LiCd2AlS4 (I-42m); PET-OMat-S+D3(BJ) (machine-learned potential); minimum optical phonon frequency ω_min at the Γ point (imaginary modes negative) 66.27 1/cm
Ta₂CdC (P6₃/mmc); rSCAN; V/N 15.5 Å3/atom
YScB₄ (P6/mmm); r²SCAN; resistivity ρ at 300 K 11.9 μΩ cm
TaNb₄ (R3̄m); MACE-MPA-0 (machine-learned potential) (remark: doubtful: it relaxed to a cell whose proportions differ from the given one's by over 8%); minimum optical phonon frequency ω_min at the Γ point (imaginary modes negative) 114.7 1/cm